Calculated properties

| Compound | Space group | Method | Remark | Result |
|---|---|---|---|---|
| interface of β-Al$_{0.25}$In$_{0.5}$Ga$_{1.25}$O$_3$ with β-AlIn$_{0.5}$Ga$_{0.5}$O$_3$ grown on β-Al$_{0.5}$In$_{0.5}$GaO$_3$(010) | - | a dielectric-dependent hybrid + spin-orbit coupling | this method failed a lab check: barrier for holes | valence-band edge of the first layer above that of the second layer 0.163 eV |
| rhombohedral Hg$_7$CdInGa$_{15}$O$_{32}$ | R3m, #160 | r²SCAN+rVV10 | - | shear modulus of elasticity 50 GPa; modulus of elasticity 136 GPa |
| tetragonal Na$_3$CuTa$_4$O$_{12}$ | P4$_2$/nmc, #137 | r2SCAN | - | E$_f$ -2.7 eV atom⁻¹ |
| cubic ZnS(110)/tetragonal AgAlS$_2$(101), coincidence cell 2 | - | r²SCAN+rVV10 | - | work of separation (WoS) 0.825 J/m²; shortest nearest-neighbour distance across the interface 2.28 Å; interfacial dipole shift -0.0675 eV |
| tetragonal HgTh$_6$Te$_5$ | P4/mmm, #123 | r²SCAN+rVV10 | - | energy relative to competing phases 76 meV atom⁻¹; cohesion energy 5.32 eV atom⁻¹; Fermi-level density of states 1.01 per eV per atom |
| Sc(0001) on Sc2O3(110) (bixbyite structure) | - | r²SCAN+rVV10 | - | interface spacing 1.09 Å |
| PtSi/InAs(110) interface | - | r²SCAN with HSE06 band edges | this method failed a lab check: a barrier's change between two contacts on one III–V crystal; this method failed a lab check: a barrier's change between two nitrides or other such compounds on Si or Ge | n-SBH -0.585 eV; p-SBH 0.834 eV |
| Na7CuTe2O10 | P-1 | r2SCAN | - | volume per atom 12 Å³ per atom |